Computed values

When the band of the O-H stretch of hydrogen-bonded OH bonded to Si (the 3rd highest in wavenumber of 3 such; one mode per cell) at the reacting site after the step O-H* + SiMe3(NEt2) → O-SiMe2(NEt2)* + CH4 on OH-terminated amorphous SiO2 (4.1 OH nm⁻²) (computational cell 1.5 nm² in area) is calculated with r2SCAN+rVV10 (remark: such values missed their lab check in r2SCAN+rVV10; one small patch, and a learned potential made the glass; the product may have lower forms), the harmonic vibrational wavenumber ν̃ is 2834 cm^-1 and the harmonic frequency of the deuterated isotopologue (D replacing H) is 2084 cm^-1.